DFT results

| Compound | Symmetry | Functional | Result |
|---|---|---|---|
| orthorhombic Sc₂Se | Pnma | r2SCAN meta-GGA | plasma frequency 1.94 eV; rms Fermi velocity 1.88 ×10⁵ m/s; resistivity times mean free path 26.8 ×10⁻¹⁶ Ω m²; lowest plasma frequency 1.80 eV; highest plasma frequency 2.15 eV; resistivity times mean free path along best axis 22.7 ×10⁻¹⁶ Ω m² |
| rhombohedral Rb₄Y₃USe₈ | R-3m | HSE06 hybrid DFT | calculated band gap 1.10 eV |
| monoclinic K₃AsF₆ | P2₁/c | r2SCAN+SOC | r2SCAN gap with the coupling 5.04 eV |
| EuPdTeO6 | P312 | r2SCAN meta-GGA | states at Fermi level with spin-orbit coupling 0.45 per eV per atom |
| tetragonal CrZrTaO₆ | P4₂nm | r2SCAN+U | energy of formation -3.17 eV/atom |
| Ag3TaSe3S | R3m | r2SCAN+rVV10 | mean electron mass 0.88 m_e |
| monoclinic MgSc₅N₆ | C2/m | r2SCAN meta-GGA | electrons per atom (filled shells, Sc 3d) 1.4; band centre from the Fermi level (filled shells, Sc 3d) -1.87 eV; electrons per atom (filled shells, N 2p) 4.3; band centre from the Fermi level (filled shells, N 2p) -1.73 eV |
| tetragonal Ti₈FeNi₃ | P4/mmm | r2SCAN meta-GGA | mean interband ε2 from 800 to 2500 nm 42 |